Calculated properties

crystal	case	method	remark	result
adsorbate-free β-Si3N4(0001)	etch step Br2(g) → Br (on 1 N and 1 Si) + Br (on 1 Si) (Br2 breaking its Br-Br bond), 1.50 nm² supercell	r2SCAN+rVV10	the surface is metastable, as it has a lower form; charges from the smooth valence density	Bader charge of the reacting Si atom at the transition state 2.94 e; Bader charge of the reacting N atom at the transition state -2.18 e
α-cristobalite SiO2(101) with 4.9 Cl per nm²	etch step (*O)2SiCl2 + HCl(g) → (*O)SiCl3 + *OH (HCl breaking the Si-O back bond; once the site has reacted with 1 HCl), 1.63 nm² cell	r2SCAN+rVV10	charges from the smooth valence density	Bader charge of the reacting Si atom at the transition state 3.01 e; Bader charge of the reacting O atom at the transition state -1.54 e; Bader charge of the reacting Cl atom at the transition state -0.66 e; Bader charge of the reacting H atom at the transition state 0.63 e